Computed values

With HSE06 on r2SCAN geometries, we obtain for the 4H polytype of SiC (P6₃mc) with gallium substituted for 2.78% of its carbon atoms (1.3×10²¹ dopants per cm³) (neutral dopants periodically arranged on hexagonal sites (4 Si neighbors, symmetry 3m), undoped lattice constants from r2SCAN, SOC omitted) (remark: not checked against measurements; another form is close in energy, and other methods may prefer it) a shift of the conduction band edge on doping (aligned at the host's cores) of 0.003 eV, a spectral weight kept by the conduction band edge of 95 %, a share of the conduction band edge on Ga of 3.9 % and a spin splitting of the conduction band edge (minority minus majority) of 0.012 eV.
Calculations on the fcc Ir(111)/F/fcc Ir(111) junction with 3.5 F atoms per nm² (stack order bottom → top, close-packed atomic rows parallel, both electrodes aligned) with DFT-r2SCAN (remark: an idealized interface) yield a mean Bader charge of the interlayer's F atoms of -0.62 e and a shortest F-Ir distance of 2.05 Å.
Calculations on the electron-induced ion-pair dissociation of gaseous Co(CO)2(NO)(OH2) into H2O⁺ and Co(CO)2(NO)⁻ with r2SCAN-D4//ωB97X-D3(BJ) (remark: not checked against measurements) yield a thermochemical threshold energy at 0 K of 10.92 eV.
With CCSD(T)//ωB97X-D3(BJ), we obtain for the gas-phase dissociative ionization e⁻ + TeO2Cl → TeOCl⁺ + O + 2 e⁻ (remark: not checked against measurements) a thermochemical threshold energy at 0 K of 11.36 eV.
With RPBE-D3//r2SCAN+rVV10, we obtain for atomic H adsorbed on Ge(110), with one H on each top Ge atom (coverage 0.74 per nm², reacted: H2 (with H from the surface, unbound)) (remark: not checked against measurements; other products may be lower) a reactive adsorption energy from the gas (negative if exothermic) of -1.66 eV.
Calculations on the substitution of C7H5N2⁻ for H2O in aqueous [In(H2O)6]³⁺ to form [In(C7H6N2)(OH)(H2O)4]²⁺ (ligand, in any protonation state: benzimidazole) with r2SCAN-D4/SMD//B3LYP-D4 with no outer waters (remark: the same calculation in ωB97M-V/SMD missed its lab check; the method's mean absolute error on like measurements is 8.8 log units) yield a log10 of the binding constant at 25 °C of 20.6.
Calculations on the twin lamella three spacings thick on (111) in BP [F-43m] (both faces together) with HSE06 on r2SCAN geometries (remark: not checked against measurements) yield a fault energy of 42.8 mJ/m².
Calculations on the gas-phase reaction SiI3CH2CHCH2 → SiI2CHCHCH2 + HI with transition-state theory on CCSD(T)//PBE0-D3(BJ) with Lindemann falloff (remark: the same calculation in ωB97M-V missed its lab check on main-group rates) yield a log10 of the rate constant in s⁻¹ (300 °C, in 100 Pa of N2) of -12.8.
Calculations on the gas-phase reaction Hf(NMe2)4 → Hf(NMe2)3 + NMe2 with a collision-limit estimate on ωB97M(2)//PBE0-D3(BJ) (remark: not checked against measurements) yield a log10 of an upper bound on the high-pressure rate constant in s⁻¹ (200 °C) of -24.5, a log10 of an upper bound on the high-pressure rate constant in s⁻¹ (300 °C) of -16.8 and a log10 of an upper bound on the high-pressure rate constant in s⁻¹ (400 °C) of -11.5.
Calculations on the reaction Ru(C6H6)(chd)* → Ru(cyclo[CH2CHCHCHCHCH])(C6H6)* + H* on Ru/Si-terminated CsCl-type RuSi(110) (chd: 1,3-cyclohexadiene) with rev-vdW-DF2 yield a C-H distance in the transition state (breaking bond) of 1.69 Å, a magnitude of the transition state's imaginary frequency (rigid slab) of 519 cm-1, a net Bader charge on the adsorbate in the transition state of 0.42 e and a zero-point correction to the forward barrier of -0.10 eV.
With DFT-HSE06, we obtain for O vacancy close to the GaN(0001)/Al2O3 interface (3.2 Å into amorphous Al2O3 from interface 2 (N face, (000-1), of GaN), site bonded to 3 Al) (remark: one site in one model) a net spin moment (charge state +1) of 1 μB, a shortest distance across the vacancy, Al-Al (charge state +1) of 3.34 Å and a largest Hirshfeld spin of one atom, on Al (charge state +1) of 0.42 μB.
With LAK on r2SCAN geometries, we obtain for an O atom (neighbours Zn at 1.95 Å (which has 3 O), In at 2.17 Å (6 O), In at 2.20 Å (6 O), In at 2.23 Å (6 O); 2.58 Å from the defect) at interstitial H (charge 0; as H on metal; nearest metals Zn at 1.7 Å, Zn at 1.8 Å, Zn at 3.0 Å, In at 3.6 Å and In at 3.7 Å) in amorphous In-Ga-Zn oxide (In:Ga:Zn = 3:1:2) (remark: a learned potential made the glass; the structure isn't a minimum in HSE06; this form is never the stable one in HSE06) an isotropic ¹⁷O hyperfine coupling of -22.9 MHz, a principal ¹⁷O hyperfine value (smallest in size) of -5.0 MHz, a principal ¹⁷O hyperfine value (middle in size) of -5.3 MHz and a principal ¹⁷O hyperfine value (largest in size) of -58.4 MHz.
Calculations on an iridium atom occupying a hafnium lattice site in monoclinic hafnium oxide (total magnetic moment 0 μB for q = -1 and 1 μB for q = -2) with DFT-r2SCAN (remark: one charge is never the lowest (negative U); this method missed its lab check) yield a transition level above valence band (-1/-2) of 3.87 eV and a transition level below conduction band (-1/-2) of 0.71 eV.
Calculations on the gas-phase dissociative ionization e⁻ + GaMe2(OMe) → GaMe(OMe)⁺ + CH3 + 2 e⁻ with ωB97M-V//ωB97X-D3(BJ) (remark: not checked against measurements) yield a thermochemical threshold energy at 0 K of 9.75 eV.
Calculations on gaseous [Sn(OEt)4]2 with PBE0-D3(BJ) yield a shortest Sn-O distance (centre to ligand) of 1.954 Å, a longest Sn-O distance (centre to ligand) of 2.163 Å, an intrinsic atomic orbital charge on the central Sn of 1.79 e, a Bader charge on the central Sn of 2.52 e and a distance between the two central atoms of 3.432 Å.
Calculations on an isolated neutral H–Pb atom pair (lowest-energy electronic solution found, classical scattering integral over the repulsive part of the pair potential, energy as ECM) with scalar-relativistic CCSD(T) (remark: not checked against measurements) yield a momentum-transfer cross section (at 100 eV) of 1.29 Å², a momentum-transfer cross section (at 300 eV) of 0.634 Å², a momentum-transfer cross section (at 1000 eV) of 0.246 Å² and a momentum-transfer cross section (at 3000 eV) of 0.0896 Å².
Calculations on a carbon atom occupying a tungsten lattice site in 2H-tungsten diselenide [P6_3/mmc, #194] with r2SCAN+rVV10 with HSE06 band edges yield a transition level above valence band (0/-1) of 0.70 eV, a transition level below conduction band (0/-1) of 0.80 eV, a transition level above valence band (-1/-2) of 1.08 eV and a transition level below conduction band (-1/-2) of 0.42 eV.
With LAK on r2SCAN geometries, we obtain for a Ga atom (bonded to 4 O; 2.99 Å from the defect) at an O vacancy (charge +2; the missing O was bonded to 2 In and 1 Ga; nearest metals In at 2.5 Å, Ga at 3.0 Å, In at 3.0 Å, Zn at 3.1 Å and In at 3.3 Å) in amorphous InGaZnO4 of low density (5.53 g/cm³) (remark: such values missed their lab check; a learned potential made the glass) a quadrupole coupling C_Q of ⁷¹Ga of -27.4 MHz.
With HSE06-D3(BJ)//r2SCAN+rVV10, we obtain for a neutral Ge atom on C's site in H-covered diamond(111) (cell area 0.88 nm²) (remark: its k-points omit Γ, so the gap may be too wide) a calculated gap of the thin slab with its surface states (with Ge in the third atomic layer) of 3.32 eV, a highest occupied level of the slab (with Ge in the third atomic layer, relative to vacuum) of -4.00 eV, a lowest unoccupied level of the slab (with Ge in the third atomic layer, relative to vacuum) of -0.68 eV, a calculated gap of the thin slab with its surface states (with Ge in the fourth atomic layer) of 3.38 eV, a highest occupied level of the slab (with Ge in the fourth atomic layer, relative to vacuum) of -4.04 eV and a lowest unoccupied level of the slab (with Ge in the fourth atomic layer, relative to vacuum) of -0.66 eV.
With r2SCAN+rVV10, we obtain for the etch step (*N)SiF3 + HF(g) + HF(g) → *NH + HF(g) + SiF4(g) (HF breaking the last Si-N back bond, with a second HF as the proton's relay; once the site has reacted with 2 HF; the site also has a dative bond to *NH2) on a-Si3N4 (NH2 areal density = 4.3 nm⁻², NH areal density = 4.3 nm⁻²) (Si site with initial bond lengths Si–F 1.61, 1.61 and 1.63 Å, Si–N 1.73 and 2.15 Å, cleavage of the 1.73 Å bond, 1.16 nm² surface cell) (remark: one patch of a glass that a learned potential made; one site of one small amorphous model; the surface is metastable, as it has a lower form) a highest occupied level of the slab (before the step, relative to vacuum) of -4.94 eV and a lowest unoccupied level of the slab (before the step, relative to vacuum) of -0.98 eV.
With r2SCAN+rVV10 on rescaled rev-vdW-DF2 geometries, we obtain for S in place of one Ta atom 4.6 Å below the Ta(110) surface (remark: the same calculation in rev-vdW-DF2 missed its lab check on pure metals) a substitution energy (S taken from gaseous H2S minus H2, Ta returned to solid Ta) of 0.18 eV.
With DFT-r2SCAN, we obtain for F on O's site in amorphous In-Ga-Zn oxide (In:Ga:Zn = 1:1:2) (charge -1, as a fluoride ion, with two electrons trapped near it, with F bonded to Zn at 2.05 Å, In at 2.13 Å) (remark: a learned potential made the glass; in a larger cell the conduction band may take its electrons) a highest harmonic wavenumber of the defect's atoms, with the host held of 394 cm-1 and a Bader charge of that F of -0.80 e.
With r2SCAN on r2SCAN+rVV10 geometries, we obtain for a surface Ni atom (bonded to 6 Al and 3 Ni, and to C and Ni of the adsorbate; 0.1 Å above the adsorbate-free surface's top heavy atom; one of 2 alike) beside reacted Ni(CO)4 (split into C3NiO3 (on Al and Ni) and CO (on Ni)) on bare NiAl(110) surface (coverage 1.08 × 10¹⁴ cm⁻²) (remark: other products may be lower) a Bader charge of Ni (ground state) of -1.20 e and a Bader charge of Ni (with the core hole, counting its charge) of -0.57 e.
With HSE06 ΔSCF on r2SCAN geometries, we obtain for Sn on C's site next to interstitial H in C [Fd-3m] (charge +1, atom: Sn with 7 C at 1.88 to 2.57 Å, part of the defect) (remark: such values missed their lab check, which had only other elements) a core-level Sn 3d binding-energy shift (relative to Sn on C's site at charge 0) of 1.87 eV.
With r2SCAN+rVV10, we obtain for AlMe2Cl adsorbed on fluorinated MgO(111), with 13.1 bridging F per nm² (intact molecule, surface coverage 1.09 nm^-2) (remark: not checked against measurements) an adsorption energy (against half a free [AlMe2Cl]2 molecule) of 0.24 eV.
Calculations on the elementary step cyclo[CH(SiCl3)CHCHCHCH]* → cyclo[CH(SiCl2)CHCHCHCH]* + Cl* on the Ni/Si-terminated NiSi(111) surface with rev-vdW-DF2 (remark: not checked against measurements) yield a reaction energy (each species adsorbed separately) of -1.17 eV.
With r2SCAN+rVV10//rev-vdW-DF2, we obtain for the reaction SiH3OC(CH3)(CHC(CH3)(O))* → SiH2OC(CH3)(CHC(CH3)(O))* + H* on Co/Si-terminated CoSi(100) (remark: the same calculation in rev-vdW-DF2 missed its lab check; a lower, chelated state may have been missed; it probably has a faster way to split; the slab's lower magnetic state isn't used) an activation barrier from the adsorbed reactant of 0.22 eV.
Calculations on the reaction 2 MoOF4(g) + 3/2 CH3OH(g) → Mo(s) + MoO2F2(g) + 3/2 CO(g) + 6 HF(g) with ωB97M-V with measured sublimation enthalpies (remark: this method missed its lab check) yield a reaction enthalpy at 298 K of 1.82 eV.
With transition-state theory on PBEsol with r2SCAN+rVV10's prefactor, we obtain for a single Co adatom at a close-packed step of Cu(100) (remark: the same calculation in r2SCAN+rVV10 missed its lab check on barriers) a rate per path of hopping along the step's foot (25 °C) of 99000 s⁻¹, a rate per path of hopping along the step's foot (100 °C) of 3.3e+06 s⁻¹, a rate per path of hopping along the step's foot (250 °C) of 1.8e+08 s⁻¹ and a rate per path of hopping along the step's foot (400 °C) of 1.7e+09 s⁻¹.
Calculations on an isolated pair of neutral S and Tc atoms (lowest electronic state found, head-on collision, by centre-of-mass energy) with scalar-relativistic LDA (remark: not checked against measurements) yield a distance of closest approach (at 1000 eV) of 0.540 Å and a distance of closest approach (at 3000 eV) of 0.3689 Å.
With transition-state theory on optB88-vdW//r2SCAN+rVV10, we obtain for dicarbonyl(cyclopentadienyl)(ethyl)ruthenium adsorbed on a full inhibitor layer of bis(dimethylamino)dimethylsilane (bound by SiMe2(NMe2)2 → SiC6H17N2* + ½ H2; 1.9 per nm²) on bare Ru(0001) (1.57 nm² cell, gas at 10 Pa) (remark: not checked against measurements; with estimated vibrations) a log10 of the equilibrium fractional coverage by the intact molecule, ignoring reactions (250 °C) of -7.4.
Calculations on CoAl [Pm-3m] with DFT-PBEsol (remark: not checked against measurements) yield a bulk ballistic conductance per area at 300 K (along [011]) of 0.436 ×10¹⁵ S/m².